H-terminated Si(111) (one H per surface Si atom), etch step (*Si)SiI3 + HCl(g) → *SiH + SiI3Cl(g) (HCl breaking the last Si-Si back bond), 1.15 nm² slab model / RPBE//r²SCAN+rVV10 (remark: not checked against measurements) / adsorption energy before reaction (negative if bound) 0.05 eV / reaction energy (from the separated reactants to the separated products) -1.16 eV / reaction energy (from the separated reactants to the adsorbed products, before desorption) -0.98 eV / desorption energy of the gaseous product -0.18 eV
α-cristobalite SiO2(101) with 4.9 single silanols per nm², reaction O-Hf(OMe)3* + H2S → O-Hf(OMe)2(SH)* + MeOH (co-reactant's ligand exchange; following O-H* + Hf(OMe)4 → O-Hf(OMe)3* + MeOH; the grafted Hf is bonded to one O and one OH of the surface), 1.63 nm² cell / HSE06-D3(BJ)//r²SCAN+rVV10 (remark: not checked against measurements) / adsorption energy before reaction (negative if bound) -0.41 eV / reaction energy (from the separated reactants to the separated products) 0.19 eV / reaction energy (from the separated reactants to the adsorbed products, before desorption) -0.60 eV / desorption energy of the gaseous product 0.79 eV